Computed values

1. Hf₂CrN₃ (P3̄m1), Cr-site Al, 1 in 8: r2SCAN+rVV10 (remark: doubtful: it includes the strain energy of another functional's geometry) substitutional energy -0.4 eV
2. AuCu₂Zn (I4̄m2), (100) surface, 7.5 Å film: DFT-PBEsol electronic density of states near the Fermi level (within about 0.2 eV) 0.297 states/eV per atom
3. InGa₄As₂Sb₃ (F222), Ga-site Ge (site 2 of 2), 1 in 12: r2SCAN+rVV10 substitutional energy 1.2 eV
4. Co₁₁Pd₃ (P3m1), Pd-site Ni (site 3 of 3), 11.1% Ni: DFT-PBEsol electronic density of states near the Fermi level (within about 0.4 eV) 0.932 states/eV per atom, spin polarisation near the Fermi level -56.40 %, total magnetic moment per cell 57.77 μ_B, largest local spin magnetic moment μ_spin 1.789 μ_B
5. SrInBF₆ (P1), sheet, 1 layer: hybrid DFT (HSE06) theoretical energy gap 4.4 eV
6. W₃MoGeSi₇ (Imm2), neutral W antisite on the Si site (site 1 of 5), 36-atom cell, from the pure elements: DFT (r2SCAN) defect formation enthalpy ΔHf 4.0 eV
7. YPt₄Ge, (001) film, about 14 Å thick (on the ordered crystal's own axes), with Lu for the outermost Y: WC work function 3.8 eV
8. stannite-type Cu₂CdSnTe₄, Cu-site Mo, 1 in 8: hybrid DFT (HSE06) theoretical widest band gap in the vicinity of the Fermi level 0.311 eV, theoretical highest occupied to lowest unoccupied eigenvalue gap 0.000 eV
9. CaSb2O4 (C2/m), neutral O vacancy (site 4 of 4), 28-atom cell: DD-PBE0 theoretical widest band gap in the vicinity of the Fermi level 1.910 eV, theoretical highest occupied to lowest unoccupied eigenvalue gap 1.910 eV
10. MgZrSi₂O₇ (C2), neutral Si vacancy, 33-atom cell: WC total magnetic moment per cell 4 μ_B, largest local spin magnetic moment μ_spin 0.512 μ_B
11. sodium aurate (NaAuO₂) (Cmcm), Au-site Mg, 1 in 8: DFT (r2SCAN) a 3.494 angstrom, b lattice parameter 11.30 angstrom, c-axis lattice parameter 5.853 angstrom, average bond length at the dopant site (4 nearest neighbors) 1.991 angstrom, volumetric strain based on volume per atom -1.535 %
12. RbAgI2 (I-4m2), neutral Ag interstitial, 36-atom cell: hybrid DFT (HSE06) (remark: doubtful) total magnetic moment per cell 1 μ_B